First-principles data

ωB97M-V//r2SCAN+rVV10 gives SiMe3Cl adsorbed on AlN(0001), with OH on three in four of the top Al atoms and H2O on the rest (molecular adsorption, coverage 1.00 nm⁻²) (remark: not checked against measurements; the slab has an unscreened polarization field; the surface is metastable, as it has a lower form) an E_ads (negative for stable adsorption) of -0.48 eV.

RPBE-D3//r2SCAN+rVV10 gives SiH2(NEt2)2 adsorbed on fluorinated rutile TiO2(110), with 5.2 terminal F and 5.2 bridging F per nm² (molecular adsorption, coverage 0.65 nm⁻²) (remark: not checked against measurements; its spin isn't that in which it was relaxed; the gap nearly closes, so it's sensitive to the cell and method; depends on the slab's thickness; the surface is metastable, as it has a lower form; at best metastable, as a reacted form is lower in r2SCAN+rVV10) an E_ads (negative for stable adsorption) of -1.37 eV.

r2SCAN+rVV10 gives SiMe2(NMe2)2 adsorbed on bare MgO(100) (molecular adsorption, coverage 0.71 nm⁻²) (remark: not checked against measurements) an E_ads (negative for stable adsorption) of -0.97 eV.

r2SCAN+rVV10 predicts that Hf(NMe2)4 adsorbed on GaAs(100)-(2×2), ending in As-S pairs (molecular adsorption, coverage 0.78 nm⁻²) (remark: not checked against measurements; a bond of the surface opens) has an E_ads (negative for stable adsorption) of -1.28 eV.

ωB97M-V//r2SCAN+rVV10 predicts that ZrCl₄ on Cl- and NH-terminated β-Si₃N₄(0001) (6.0 and 6.0 per nm², respectively) (molecular adsorption, coverage 0.67 nm⁻²) (remark: not checked against measurements) has an E_ads (negative for stable adsorption) of -0.39 eV.

RPBE-D3//r2SCAN+rVV10 gives SiF₄/monolayer WS₂, freestanding (molecular adsorption, coverage 0.72 nm⁻²) (remark: not checked against measurements) an E_ads (negative for stable adsorption) of -0.24 eV.

HSE06-D3//r2SCAN+rVV10 predicts that Zr(NEtMe)4 adsorbed on GaN(0001), with NH2 on three in four of the top Ga atoms and NH3 on the rest (molecular adsorption, coverage 0.95 nm⁻²) (remark: not checked against measurements; the slab has an unscreened polarization field) has an E_ads (negative for stable adsorption) of -1.00 eV.

RPBE-D3//r2SCAN+rVV10 gives SiMe3Cl adsorbed on fluorinated α-Al2O3(0001), with 5.1 terminal F and 5.1 bridging F per nm² (molecular adsorption, coverage 0.73 nm⁻²) (remark: not checked against measurements) an E_ads (negative for stable adsorption) of -0.63 eV.

optB88-vdW//rev-vdW-DF2 predicts that SiH2I2 adsorbed on Si-terminated NbSi2(10-12) precovered with 7.8 CH3O per nm² (1.53 nm² cell) (remark: the same calculation in rev-vdW-DF2 missed its lab check on clean surfaces; the surface itself rearranges; it may split as it lands) has an adsorption energy (negative values indicate binding) of -0.53 eV.

rev-vdW-DF2 predicts that SiHF₃ on Pt(111) (remark: this method missed its lab check; some starts fell apart, so it may be short-lived) has an adsorption energy (negative values indicate binding) of -0.22 eV and a ΔE_form with HF, SiH₄ and H₂ gases as the energy reference of -4.13 eV.

optB88-vdW//rev-vdW-DF2 gives SiH₃CH₃ adsorbed on (112)-oriented, Si-terminated tetragonal MoSi₂ after prior adsorption of 6.5 Br atoms/nm² (1.24 nm² of surface per periodic cell) (remark: the same calculation in rev-vdW-DF2 missed its lab check on clean surfaces; the surface itself rearranges; the layer has a lower arrangement that the search missed) an adsorption energy (negative values indicate binding) of -0.40 eV and a shift in adsorption energy vs. the clean surface (positive if weaker) of -0.02 eV.

rev-vdW-DF2 predicts that SiH₃CH₃ adsorbed on the CH₃-precovered Si-terminated CoSi₂(111) surface (5.4 CH₃/nm²) (1.12 nm² of surface per periodic cell) (remark: this method missed its lab check on clean surfaces; the surface itself rearranges) has an adsorption energy (negative values indicate binding) of -0.33 eV and a shift in adsorption energy vs. the clean surface (positive if weaker) of -0.05 eV.

RPBE//rev-vdW-DF2 predicts that Cu(hfac)(cod) adsorbed on Al/Cu-terminated θ-CuAl2(101) (cod: 1,5-cyclooctadiene, hfac: hexafluoroacetylacetonate) (remark: the same calculation in rev-vdW-DF2 missed its lab check) has an adsorption energy (negative values indicate binding) of -0.25 eV and a formation energy with Cu(s), CH₄(g), H₂O(g), HF(g) and H₂(g) as reference species of 20.64 eV.

rev-vdW-DF2 gives Si₃H₈* on Ni/Si-terminated NiSi(111) precovered with 8.6 CO/nm² (1.16 nm² of surface per periodic cell) (remark: this method missed its lab check on clean surfaces; the surface itself rearranges) an adsorption energy (negative values indicate binding) of -0.45 eV.

r2SCAN+rVV10//rev-vdW-DF2 gives atomic I adsorbed on Rh(111) precovered with 1.9 (MeCp) per nm² (1.57 nm² of surface per periodic cell) (remark: the same calculation in rev-vdW-DF2 missed its lab check on clean surfaces; the slab's lower magnetic state isn't used) an adsorption energy (negative values indicate binding) of -3.55 eV.

rev-vdW-DF2//r2SCAN+rVV10 gives MoF₆ on amorphous HfO₂ bearing 6.7 nm⁻² F (molecular adsorption, coverage 0.84 nm⁻²) (remark: not checked against measurements; one small patch, and a learned potential made the glass; the surface is metastable, as it has a lower form; a bond of the surface opens) an E_ads (negative for stable adsorption) of -1.06 eV.